DFT results

Task: estimate the DFT-HSE06 result for monoclinic Hf₂Pb₃O₁₀ (space group P2₁/c).
Answer: computed band gap 1.11 eV